{"formula": "(100) orthorhombic SrPbO3 surface", "sg": "Pnma", "xc": "HSE06, as a correction to r2SCAN+rVV10", "remark": "about 1.3 eV less on a face of like energy", "ionisation energy by HSE06 [eV]": 7.18, "electron affinity by HSE06 at the most stable face [eV]": 5.75}
{"formula": "LiHf3Se6", "sg": "P-3m1", "xc": "rev-vdW-DF2", "elongation of the equilibrium shape": 1, "flatness of the equilibrium shape": 3.66, "share of the equilibrium shape on its main form of face [%]": 62, "mean surface energy of the equilibrium shape [J/m²]": 0.37, "formation energy of a 5 nm particle [eV per atom]": -1.253, "sphericity of the equilibrium shape": 0.70}
{"formula": "Ti3AlB4", "sg": "P-6m2", "xc": "r2SCAN+rVV10", "formation energy [eV per atom]": -0.95}
{"formula": "rock-salt ScAs", "sg": "Fm-3m", "xc": "r2SCAN meta-GGA", "formation energy [eV per atom]": -1.59, "measured": "formation enthalpy = -268 kJ/mol (298 K)"}
{"formula": "(10-1) MoIn3Al8Sb12 surface", "sg": "P1", "xc": "r2SCAN+rVV10", "surface energy [J/m²]": 0.74}
{"formula": "wurtz-stannite AgCd2GaS4", "xc": "the study of doping limits (r2SCAN, against HSE06's band edges)", "n-type doping limit below the conduction-band bottom [eV]": 0.24, "p-type doping limit above the valence-band top [eV]": 0.70}
{"formula": "(110) Ti2Pt3 surface", "sg": "Cmcm", "xc": "r2SCAN meta-GGA", "surface energy [J/m²]": 1.89}
{"formula": "Sr4Ta2O9", "sg": "P-3c1", "xc": "HSE06 hybrid DFT", "calculated least direct gap [eV]": 5.79}